Simulation summary

formula & case & functional & remark & magnetization M [Bohr magnetons per atom] \\
\hline
Mg$_2$Ru$_2$Sn & slab cut parallel to the (100) plane, ~10 Å thick, indexed on the ordered crystal's axes, outermost Mg replaced by Cd & r²SCAN & doubtful: the cells may be in different spin or electronic states, so their differences needn't come from the stated change & 0.14 \\